CaBiO3 (P21/c), (010) surface, 12.0 Å film | HSE06 hybrid DFT | mean distance to the nearest neighbour: 2.101 Å | distance between the film's outermost nuclei: 10.92 Å | shortest distance between two atoms: 1.950 Å
N2VZr (I4_1/amd), Co_{V} center, sublattice concentration 1/8 | r2SCAN meta-GGA (remark: not the ground state) | substitution energy: 1.96 eV
MoN3Y (C2/c), vanadium-for-molybdenum substitution, sublattice concentration 1/8 | HSE06 hybrid DFT | calculated widest gap near the Fermi level: 1.689 eV | calculated gap between filled and empty levels: 1.171 eV | net spin moment of the cell: 1 μB | largest spin moment on one atom: 0.554 μB
Cl6Na2Pu (C2/m) | PET-OMat-S (machine-learned potential) | highest zone-centre vibration of the computed cell: 281.3 cm⁻¹
CoIrTa4 (P4/mcc), Co_{Ir}^{×} center, 24-atom supercell | DFT (PBEsol) | density of states within about 0.4 eV of the Fermi level: 0.898 states/eV per atom
Ni3P4RuY2 (P-4m2) | r2SCAN meta-GGA | density of states within about 0.4 eV of the Fermi level: 0.410 states/eV per atom
Al8Ca3La (R3m) | HSE06 hybrid DFT | elastic constant C33: 116.9 GPa | elastic constant C44: 44.21 GPa | Poisson's ratio (Hill average): 0.221
Ag3NO3Se (R3c), Bi_{Se} center, sublattice concentration 1/4 | DFT (PBEsol) (remark: doubtful: the moment doesn't fit the electron count, so bands are partly filled on this k-mesh) | net spin moment of the cell: 0.525 μB | largest spin moment on one atom: 0.060 μB
AuCa6Cu2 (P-31m) | OFR2 | density of states within about 0.4 eV of the Fermi level: 0.646 states/eV per atom
NbNi2Rh (Pmmn), (100) surface, 8.5 Å thin film | r2SCAN meta-GGA | density of states within about 0.2 eV of the Fermi level: 0.853 states/eV per atom
GaMgN4PZn (Pc) | r2SCAN meta-GGA | energy of formation: -0.78 eV/atom
Ga5Ni4Ru (P4/mmm) | DFT (PBEsol) | volume: 12.2 Å³/atom
RbHS (rubidium hydrogen sulfide) (Cmcm), H_{i}^{×} center, 24-atom cell, chemical potentials of the pure elements | DFT (PBEsol) | defect formation energy: 1.68 eV
CaNi5 (P6/mmm), V_{Ca}^{×} center, 36-atom supercell | PBEsol+DMFT | largest lasting moment of a d shell in the paramagnet: 0.413 μB | largest instantaneous moment of a d shell: 1.024 μB
AuCu2Pd2 (Cmcm) | vdW-DF3-opt2 | volume: 14.1 Å³/atom
Cu2Sc2Sn (Cmmm), (110) surface, 15.8 Å thin film | HISS | calculated band gap: 0.00 eV
NiPtSi2Ti2 (R3m), Y_{Ti} center (10-fold site), sublattice concentration 1/8 | PET-MAD-S 1.6+D3(BJ) (machine-learned potential) | substitution energy: 0.66 eV
O7P2V (P1), N_{O} center (site 2 of 4), sublattice concentration 1/28 | r2SCAN meta-GGA | calculated gap between filled and empty levels: 1.103 eV
InY2Zn (P4/mmm), (110) surface, 10.1 Å thin film | DFT (PBEsol) | surface energy: 1.14 J/m2
Bi2O6Zn (P-31m) | vdW-DF2 | density of states within about 0.2 eV of the Fermi level: 0.321 states/eV per atom
In2Ir2Sr (I4/mmm) | HSE06 hybrid DFT (remark: doubtful: it includes the strain energy of another functional's geometry) | energy of formation: -0.37 eV/atom
Cl2Cs2F2Pb (I4/mmm) | DFT-LDA (remark: doubtful: it includes the strain energy of another functional's geometry) | energy of formation: -2.27 eV/atom
Co2PdY4 (C2/m) | DFT (PBEsol) | density of states within about 0.4 eV of the Fermi level: 0.627 states/eV per atom
Cu2MgSi2Sr (P-3m1), Cu_{Mg}^{×} center, 24-atom cell, chemical potentials of the pure elements | SevenNet-l3i5 (machine-learned potential) | defect formation energy: 0.70 eV